Computed values

Q: What does r2SCAN+rVV10 give for a (100) slab of platinum nickel silicide (PtNiSi) (P4/nmm, tetragonal) (d_slab = 12.4 Å)?
A: The electronic density of states near the Fermi level (within about 0.2 eV) is 0.301 states/eV per atom.

Task: estimate the MGGAC result for CaTi2WO8 (C2/m) (remark: doubtful).
Answer: electron effective mass 1.30 mₑ